## YZnCa2 (space group P4mm)
PBEsol results
formation enthalpy: -0.11 eV per atom

## BiSbSTe2 (space group Cm), +1% uniaxial strain along [010]
r2SCAN+D3(BJ) results
atomic volume: 31.0 Å^3/atom

## Rb3BiSe4 (space group I-43m)
BEEF-vdW results
atomic volume: 39.2 Å^3/atom

## Sc3GeSe2 (space group Immm)
PBEsol results
DOS near E_F (about ±0.2 eV): 0.329 states/eV per atom

## GeS2 (space group I-42d), -1.2% biaxial strain in the (110) plane
PBEsol results
strain energy E_s: 0.893 meV atom⁻¹
average in-plane normal stress (+ tensile, − compressive): -0.510 GPa

## AlNb2N (space group R-3m)
HSE06 results
elastic stiffness constant C44: -19.09 GPa

## monoclinic PbBaO3 perovskite, on the lattice of SrPbO3
PBEsol results
remark: doubtful
ε(0): 13.1

## ordered In0.5Al0.5P0.25As0.75 (space group P3m1), +1.2% biaxial strain in the (10-10) plane
r2SCAN results
calculated E_gap: 1.05 eV

## AgCsAsCl6 (space group C2)
PBEsol results
lowest optical phonon frequency at Γ (imaginary shown as negative): 25.51 1/cm

## Ru2TbB2 (space group I4/mmm), -1% uniaxial strain along [110]
r2SCAN results
lowest optical phonon frequency at Γ (imaginary shown as negative): 90.89 1/cm

## VCu2 (space group Immm)
PBEsol results
DOS near E_F (about ±0.2 eV): 0.679 states/eV per atom
average v_F: 2.599 10⁵ m/s
isotropic shear modulus μ (Hill approximation): 53.00 GPa
E_Hill: 145.2 GPa
Poisson's ratio (Hill): 0.370
polycrystalline longitudinal sound velocity: 5.552 km s⁻¹

## AuInSc2O6 (space group P-1)
RPA@r2SCAN results
formation enthalpy: -2.39 eV per atom

## ordered In0.25Ga0.25Al0.5Sb0.5As0.5 (space group Cm)
MACE-MPA-0 (machine-learned potential) results
formation enthalpy: -0.04 eV per atom

## Al4GaSb4As (space group Imm2)
r2SCAN results
atomic volume: 27.9 Å^3/atom

## lithium niobite (NbLiO2)
r2SCAN+D3(BJ)-ATM results
ε(0): 14.4

## SnAg4Pt (space group C2/m)
GAM results
formation enthalpy: -0.09 eV per atom